crystal  space group  case  functional  result
PdPtAuCu₂  No. 8  at 5 GPa  GGA-PBEsol  lowest optical-branch frequency at the BZ center (negative for an imaginary mode) 105.9 cm^-1
Al₄AsBi₃  No. 160  -  GGA-PBEsol  lowest optical-branch frequency at the BZ center (negative for an imaginary mode) 28.88 cm^-1
NbAu  No. 67  -  PET-MAD-S 1.6 (machine-learned potential)  lowest optical-branch frequency at the BZ center (negative for an imaginary mode) 27.37 cm^-1
Cd6ZnS2Se5  R3m  -  GGA-PBEsol  lowest optical-branch frequency at the BZ center (negative for an imaginary mode) 19.58 cm^-1
LuBiO₄  No. 15  -  HSE  lowest optical-branch frequency at the BZ center (negative for an imaginary mode) 75.98 cm^-1
Lu₂FeZnO₆  No. 148  -  HSE  lowest optical-branch frequency at the BZ center (negative for an imaginary mode) -767.6 cm^-1
SrRuIrS₆  No. 149  -  GGA-PBEsol  lowest optical-branch frequency at the BZ center (negative for an imaginary mode) -80.69 cm^-1
Ca₂HfZrSbP₃  No. 6  +1% biaxial strain in the (001) plane, other dimensions held  r²SCAN  lowest optical-branch frequency at the BZ center (negative for an imaginary mode) 73.73 cm^-1
Ta2CoRu5  I4/mmm  -  GGA-PBEsol  lowest optical-branch frequency at the BZ center (negative for an imaginary mode) 66.78 cm^-1
Mg₂SnSiN₄  No. 121  -3% uniaxial strain along [100]  r²SCAN+D3(BJ)  lowest optical-branch frequency at the BZ center (negative for an imaginary mode) 206.1 cm^-1; average high-frequency dielectric constant 4.891; isotropically averaged refractive index n(λ → ∞) 2.212
Cs₂LiTlCl₆  No. 225  +0.5% biaxial strain in the (001) plane  r²SCAN  lowest optical-branch frequency at the BZ center (negative for an imaginary mode) 47.86 cm^-1; average high-frequency dielectric constant 3.180; isotropically averaged refractive index n(λ → ∞) 1.783
rock-salt ScS  Fm-3m  +3.6% uniaxial strain along [110]  DFT-LDA  lowest optical-branch frequency at the BZ center (negative for an imaginary mode) 322.8 cm^-1
Ta₅Cu  No. 65  -  r²SCAN  lowest optical-branch frequency at the BZ center (negative for an imaginary mode) 88.64 cm^-1
RhCuTe₄  No. 10  at 4 GPa  GGA-PBEsol  lowest optical-branch frequency at the BZ center (negative for an imaginary mode) 74.83 cm^-1
copper trifluoride (CuF₃)  No. 167  -2.4% biaxial strain in the (10-10) plane  WC  lowest optical-branch frequency at the BZ center (negative for an imaginary mode) 156.7 cm^-1
LiSc₂TaO₆  No. 146  +2.25% biaxial strain in the (0001) plane, other dimensions held  r²SCAN  lowest optical-branch frequency at the BZ center (negative for an imaginary mode) 147.7 cm^-1